DFT results

formula; space group; system; functional; remark; net magnetization [μ_B/atom]
TaCo3; Pm-3m; on the lattice of TaRu3; LDA; -; 0.41
sodium ferrate(VI) (Na2FeO4); Cmcm; (001) in-plane biaxial strain of -2.4%; r²SCAN; -; 0.29
Ba2 O6 Sb1 V1; P4/mmm; -; HSE06; -; 0.18
lithium vanadium manganese oxide (Li4V3Mn3O12); F222; -; PBE+U; -; 0.73
CoRh intermetallic; Cmcm; -; PBEsol; not the ground state; 1.10
Ru3Ga; P63/mmc; -; LAK; -; 0.71
Fe2Co3Ni3 intermetallic; Fmmm; -; r²SCAN; -; 1.66
PrY intermetallic; R-3m; -; WC; not the ground state; 1.32